First-principles data

1. cubic aluminium antimonide, substitutional Si impurity at the Al site, q = +1: HSE distance from Si to Sb (the 4 nearest Sb) 2.61 Å, stretching force constant between Si and Sb (the 4 nearest Sb) 5.6 eV/Å²